Simulation summary

Ti3AgCu4 (Pmm2), In substituting for Ag, 1 in 4; HSE12s; D(E) averaged from about 0.4 eV below to about 0.4 eV above E_F: 0.570 states/eV per atom
MgNbPt2 (P4/mmm); DFT (LDA); D(E) averaged from about 0.4 eV below to about 0.4 eV above E_F: 0.431 states/eV per atom
Mn5B2Ge (Fmmm); DFT-r2SCAN; D(E) averaged from about 0.4 eV below to about 0.4 eV above E_F: 0.527 states/eV per atom; spin polarization ratio near the Fermi energy: 33.97 %; highest spin moment of any atom: 2.437 Bohr magnetons
Nb5Zr3C4N4 (P1), neutral Zr vacancy (next to 4 C and 2 N), 32 atoms per supercell; rev-vdW-DF2; D(E) averaged from about 0.4 eV below to about 0.4 eV above E_F: 0.354 states/eV per atom
Mo2Nb3 (I4/mmm), neutral Mo vacancy, 25 atoms per supercell; DFT (LDA); D(E) averaged from about 0.4 eV below to about 0.4 eV above E_F: 0.878 states/eV per atom
Mo2W2GeSi7 (Cm), neutral W vacancy (next to 2 Ge and 8 Si), 36 atoms per supercell; DFT (LDA); D(E) averaged from about 0.4 eV below to about 0.4 eV above E_F: 0.143 states/eV per atom
CuAu5 (P-62m), Li-on-Au substitution (next to 9 Au and 3 Cu), 1 of 30 replaced; r²SCAN+rVV10 (remark: doubtful: the average over energy may be far from the value at the Fermi level itself, and can even change the other way); D(E) averaged from about 0.4 eV below to about 0.4 eV above E_F: 0.312 states/eV per atom
Ti8C3P2N3 (P-3m1), As-on-P substitution, 12.5% As-doped; r²SCAN+SOC; D(E) averaged from about 0.4 eV below to about 0.4 eV above E_F: 0.324 states/eV per atom
SnIn3 (Pm-3m), neutral In vacancy, 32 atoms per supercell; DFT-PBEsol (remark: doubtful); D(E) averaged from about 0.4 eV below to about 0.4 eV above E_F: 0.523 states/eV per atom
Al2CoLaMg (P4/mmm), Ni-on-Co substitution, 1 of 8 replaced; BEEF-vdW; D(E) averaged from about 0.4 eV below to about 0.4 eV above E_F: 0.465 states/eV per atom
Sc6Si2Te3Se (P-1), neutral Te vacancy (site 1 of 2), 36-atom cell; TM; D(E) averaged from about 0.4 eV below to about 0.4 eV above E_F: 0.423 states/eV per atom
Mo6WTa (P4/mmm), neutral Ta on the Mo site (site 3 of 3), 32 atoms per supercell; DFT-HSE06; D(E) averaged from about 0.4 eV below to about 0.4 eV above E_F: 0.375 states/eV per atom